Calculated properties

Q: What does DFT-r2SCAN give for Zn5CdS4Te2 (space group Cm, #8) (remark: doubtful)?
A: The direction-averaged hole mass mh (harmonic mean) is 0.554 m₀.